Computed values

monoclinic TaNSe in C2/m, #12; r²SCAN+D3(BJ)-ATM; formation energy from the elements -0.8 eV atom⁻¹
orthorhombic AlInPSb in Pmm2, #25; DFT (PBEsol); lowest zone-center optical phonon frequency (negative if imaginary) 29.78 cm^-1
Mn2NiPt9 in P-3m1, +2.4% biaxial strain in the (0001) plane; DFT (r2SCAN); atomic volume 15 Å³/atom
tetragonal AgPdY2 in P4/mmm, #123, -1% biaxial strain in the (110) plane; DFT (r2SCAN); elastic strain energy 1.629 meV per atom; mean biaxial stress (tension positive) -1.197 GPa
rhombohedral zinc telluride in R3m, #160; DFT (r2SCAN); computed VBM–CBM gap 1.8 eV; vs observed: ZnTe (F-43m): band gap = 2.3 eV (bulk)
Fr2MgH4 in I4/mmm; SOGGA; hole effective mass (harmonic mean over directions) 0.768 m₀; G_VRH 14.65 GPa; E_VRH 34.42 GPa; c11 39.76 GPa; c12 11.61 GPa
rhombohedral AuLiH2 in R-3m, #166; optB88-vdW; formation energy from the elements -0.3 eV atom⁻¹
La2LuAlO6 in P21/c, on the lattice of La2LuScO6; DFT (r2SCAN); lowest zone-center optical phonon frequency (negative if imaginary) 71.50 cm^-1; ε∞ (isotropic average) 4.336; isotropically averaged refractive index n(λ → ∞) 2.082